Simulation summary

| formula | symmetry | case | method | remark | result |
|---|---|---|---|---|---|
| tetragonal KYNb2O6 | P4/mmm | - | TPSS | - | density of electronic states g(E) within roughly 0.2 eV on either side of the Fermi level 0.304 states/eV per atom |
| B1 zirconium carbide | - | at p = 10 GPa | DFT (PBEsol) | - | density of electronic states g(E) within roughly 0.2 eV on either side of the Fermi level 0.150 states/eV per atom; polarization-averaged intraband plasma energy 3.282 eV; direction-averaged resistivity scaling figure of merit (ρ0λ) 29.75 10⁻¹⁶ Ω m² |
| trigonal Ta2VCN2 | P3m1 | lattice fixed to that of Ta2NbCN2 | MS2 | - | density of electronic states g(E) within roughly 0.2 eV on either side of the Fermi level 0.518 states/eV per atom |
| orthorhombic CeNi4Sn | Cmmm | - | optB86b-vdW | doubtful | density of electronic states g(E) within roughly 0.2 eV on either side of the Fermi level 1.472 states/eV per atom |
| cubic europium telluride | Fm-3m | +2% [111] uniaxial strain | r²SCAN+D4 | doubtful | density of electronic states g(E) within roughly 0.2 eV on either side of the Fermi level 0.454 states/eV per atom; spin polarization P close to the Fermi level 87.43 % |
| AuCuSn2 | Pmma | +1.5% shear strain between [100] and [001] | DFT (PBE) | - | density of electronic states g(E) within roughly 0.2 eV on either side of the Fermi level 0.349 states/eV per atom |
| tetragonal distrontium rhodate | I4/mmm | - | LAK | - | density of electronic states g(E) within roughly 0.2 eV on either side of the Fermi level 0.328 states/eV per atom; spin polarization P close to the Fermi level -91.15 %; maximum local spin moment 0.626 μ_B |
| orthorhombic SnC3 | Pmm2 | - | DFT (LDA) | - | density of electronic states g(E) within roughly 0.2 eV on either side of the Fermi level 0.134 states/eV per atom |
| K2AgBiSb2 | P-4m2 | - | DFT (PBE) | doubtful | density of electronic states g(E) within roughly 0.2 eV on either side of the Fermi level 0.139 states/eV per atom |
| hexagonal CuIn2SnO6 | P-6m2 | biaxial ε∥ = +1%, (0001) plane | DFT (r2SCAN) | - | density of electronic states g(E) within roughly 0.2 eV on either side of the Fermi level 0.088 states/eV per atom; spin polarization P close to the Fermi level -53.08 %; maximum local spin moment 0.703 μ_B; strain energy 1.708 meV atom⁻¹; average in-plane normal stress (+ tensile, − compressive) 2.403 GPa |
| tetragonal PbTi2NbO6 | P4/mmm | - | PBE+rVV10L | - | density of electronic states g(E) within roughly 0.2 eV on either side of the Fermi level 0.731 states/eV per atom |
| beta′-AgZn | Pm-3m | - | DFT (PBEsol) | - | density of electronic states g(E) within roughly 0.2 eV on either side of the Fermi level 0.242 states/eV per atom; average electron speed at the Fermi level 14.13 10⁵ m/s; isotropic shear modulus μ (Hill approximation) 26.10 GPa; Young's modulus (Voigt–Reuss–Hill average) 72.76 GPa; ΔE relative to P4/mmm 1.00 meV atom⁻¹; νH 0.394 |
| hexagonal PbHgSe2 | P-6m2 | - | DFT (LDA) | doubtful | density of electronic states g(E) within roughly 0.2 eV on either side of the Fermi level 0.171 states/eV per atom |
| orthorhombic MoGeSi | Cmcm | biaxial ε∥ = -1%, (010) plane | DFT (PBEsol) | - | density of electronic states g(E) within roughly 0.2 eV on either side of the Fermi level 0.148 states/eV per atom |
| hexagonal MoVS4 | P-6m2 | +2% [1-100] uniaxial strain | PBE+D3(BJ) | - | density of electronic states g(E) within roughly 0.2 eV on either side of the Fermi level 0.304 states/eV per atom; spin polarization P close to the Fermi level -41.68 %; maximum local spin moment 0.716 μ_B; strain energy 3.879 meV atom⁻¹; σ (uniaxial, tension positive) 3.753 GPa |
| cubic MoNiSi | F-43m | - | revPBE | - | density of electronic states g(E) within roughly 0.2 eV on either side of the Fermi level 0.992 states/eV per atom; average electron speed at the Fermi level 2.086 10⁵ m/s; spin polarization P close to the Fermi level 21.51 %; maximum local spin moment 0.857 μ_B |